rev-vdW-DF2 run on Ni(iPr-amd)2 adsorbed on Al/Ni-terminated NiAl(110) precovered with 2.4 CH3 per nm², 1.64 nm² cell, iPr-amd: N,N'-diisopropylacetamidinate finished: smallest bond length between Ni of the adsorbate and Al of the surface = 2.29 angstrom, shortest bond from adsorbate Ni to surface Ni = 2.51 angstrom